DFT results

- Hf2TaNbN4 [No. 156]: GGA-PBEsol electronic DOS in a window of about ±0.2 eV centered on the Fermi energy 0.300 states/eV per atom, shear modulus (VRH average) 171.4 GPa, Young's modulus (Voigt–Reuss–Hill average) 434.7 GPa, elastic stiffness coefficient c11 563.5 GPa, elastic stiffness coefficient c12 175.7 GPa, elastic stiffness coefficient c13 190.1 GPa
- In2TeS5 [P1]: GGA-PBEsol cell volume per atom 27.7 Å³ per atom
- LiYCu4 [No. 216]: rSCAN calculated band gap Eg 0.00 eV
- In2Ga3P5 [R3m]: PET-OMAD-S (machine-learned potential) shear modulus (VRH average) 36.47 GPa, Young's modulus (Voigt–Reuss–Hill average) 93.48 GPa, elastic stiffness coefficient c11 125.3 GPa, elastic stiffness coefficient c12 46.14 GPa, elastic stiffness coefficient c13 39.03 GPa, elastic stiffness coefficient c33 143.0 GPa
- Ca2V2O7 (calcium pyrovanadate) [No. 12]: GGA-PBEsol n∞ (orientational average) 1.944
- LaAl2Sb [No. 123], in the unit cell of LaSn2Sb: HSE electronic DOS in a window of about ±0.2 eV centered on the Fermi energy 0.492 states/eV per atom, average electron speed at the Fermi level 7.033 10⁵ m/s
- W3NbC4 [No. 187]: r²SCAN electronic DOS in a window of about ±0.2 eV centered on the Fermi energy 0.295 states/eV per atom
- HfZr2Ru3 [No. 123]: optB88-vdW (remark: doubtful: it includes the strain energy of another functional's geometry) E_f -0.74 eV atom⁻¹
- K2HfTeO6 [No. 225], -1.2% [001] uniaxial strain: r2SCAN+D3(BJ) cell volume per atom 12.6 Å³ per atom
- ZrNi2Si2 [No. 139]: LDA E_f -0.91 eV atom⁻¹
- Pb2GaNbO6 [No. 87]: r²SCAN (remark: without LO-TO splitting) maximum zone-center phonon frequency (no LO-TO splitting) 807 cm-1
- Sc3S [No. 63]: GGA-PBEsol E_f -0.97 eV atom⁻¹